Computed values

r²SCAN run on orthorhombic InI (indium(I) iodide) in #63, (100) facet, 9.5 Å slab finished: surface energy = 0.14 J/m²
r²SCAN+D3(BJ) run on rhombohedral tungsten disulphide, sheet, 3 monolayers finished: mean distance to the nearest neighbour = 2.406 Å, height between the outermost atoms = 15.55 Å, mean spacing of the layers = 6.211 Å
SevenNet-l3i5+D3(BJ) (machine-learned potential) run on InAlO3 in R32 finished: elastic constant C44 = 82.62 GPa, Poisson's ratio (Hill average) = 0.307, longitudinal speed of sound in a polycrystal = 7.295 km/s, transverse speed of sound in a polycrystal = 3.852 km/s, elastic Debye temperature = 581.6 K
LDA run on monoclinic In₄Ga₂Se₅S in #8, sheet, 2 monolayers (remark: doubtful) finished: ionization potential = 5.67 eV
LDA run on monoclinic Hf₂V₂CN₃ in #12 (remark: doubtful: it includes the strain energy of another functional's geometry) finished: formation energy = -1.66 eV per atom
GGA-PBEsol run on wurtzite aluminium phosphide, substitutional Ga on the Al site (Ga_Al), 1 out of 18 finished: lattice constant a = 3.862 Å, lattice constant c = 6.334 Å, mean distance from the doped site to its 4 nearest neighbours = 2.363 Å, change in volume per atom = -0.091 %
GGA-PBE run on tetragonal RbAlHf₂O₆ in #123 finished: lattice constant a = 5.970 Å, lattice constant c = 4.087 Å, density = 6.445 g/cm³, mean distance to the nearest neighbour = 2.038 Å, mean distance from O to its nearest neighbour = 1.911 Å
GGA-PBEsol run on trigonal Ta₂TiC₃(10-10) surface in #164, 8.1 Å slab finished: work function = 4.38 eV
SevenNet-l3i5 (machine-learned potential) run on tetragonal ordered Hf₀.₅Zr₀.₅C in #123 finished: bulk modulus = 233 GPa
GGA-PBE run on trigonal AuAgSn₂(10-10) surface in #164, 7.4 Å slab finished: density of states within about 0.2 eV of the Fermi level = 0.561 states/eV per atom
MACE-MPA-0 (machine-learned potential) run on monoclinic Pd₃PtGe₂Si₂ in #6 finished: transverse speed of sound in a polycrystal = 2.282 km/s, elastic Debye temperature = 304.6 K
GGA-PBE run on orthorhombic ordered In₀.₅Al₀.₅As₀.₅Sb₀.₅(110) surface in #17, 4.4 Å slab finished: calculated band gap = 1.28 eV
GGA-PBEsol run on orthorhombic ordered CdS₀.₈Se₀.₂(100) surface in #44, 8.3 Å slab finished: electron affinity = 4.33 eV
LAK run on h-magnesia(11-20) surface, 10.5 Å slab finished: calculated smallest direct gap = 3.597 eV [experimental value: bulk MgO (magnesia, Fm-3m): band gap 7.8 eV]
r²SCAN run on LiPd2Cu in Fm-3m, (110) surface, 10.6 Å film (remark: doubtful) finished: density of states within about 0.2 eV of the Fermi level = 0.462 states/eV per atom
LDA run on orthorhombic PdNiGe₂(100) surface in #31, 7.0 Å slab finished: density of states within about 0.2 eV of the Fermi level = 0.470 states/eV per atom
LDA run on rhombohedral Sc₄Zr₂TiO₁₂ in #148 (remark: doubtful: it includes the strain energy of another functional's geometry) finished: energy of mixing from Sc4Ti3O12 and Sc4Zr3O12 in the R-3 structure = 21.18 meV/atom
GGA-PBEsol run on trigonal RuCoNi in #156 finished: elastic constant C12 = 190.2 GPa, elastic constant C13 = 131.4 GPa, elastic constant C33 = 459.6 GPa, elastic constant C44 = 112.5 GPa, largest spin moment on one atom = 1.325 μB, Poisson's ratio (Hill average) = 0.290
rev-vdW-DF2 run on orthorhombic TiOBr (titanium oxybromide) in #59, sheet, 2 monolayers finished: work function = 5.05 eV
GGA-PBE run on Ge2SbAuTe5 in P3m1 finished: formation energy = -0.04 eV per atom
GGA-PBE run on WNbV2O8 in Pmmm finished: mean distance from Nb to its 6 nearest neighbours = 1.995 Å
LDA run on B2 potassium chloride finished: calculated widest gap near the Fermi level = 4.642 eV, calculated gap between filled and empty levels = 4.642 eV [experimental value: KCl (Fm-3m): band gap 8.4 eV (direct)]
HSE06@PBE run on Mg2Zn2S3Se in P3m1, neutral Se vacancy, 32-atom cell finished: calculated widest gap near the Fermi level = 2.056 eV, calculated gap between filled and empty levels = 2.056 eV
WC run on tetragonal NiCuAl₂ in #123, substitutional Ga on the Al site (Ga_Al), Ga doping level: 12.5% finished: density of states within about 0.4 eV of the Fermi level = 0.249 states/eV per atom